DFT results

crystal	symmetry	case	theory	remark	result
TiMo2	Cmmm, #65	-	AM05	-	electronic DOS in a window of about ±0.2 eV centered on the Fermi energy 1.103 states/eV per atom
MgSc2Pd3	P4/mmm, #123	under uniaxial strain of +1.2% in the [110] direction	r²SCAN	doubtful	electronic DOS in a window of about ±0.2 eV centered on the Fermi energy 0.461 states/eV per atom
Ag4AuSn	C2, #5	under uniaxial strain of -3.6% in the [001] direction	GGA-PBEsol	-	electronic DOS in a window of about ±0.2 eV centered on the Fermi energy 0.268 states/eV per atom; uniaxial stress σ (positive in tension) -3.264 GPa
Ti3NiN	Cmcm, #63	-	r²SCAN	-	electronic DOS in a window of about ±0.2 eV centered on the Fermi energy 0.576 states/eV per atom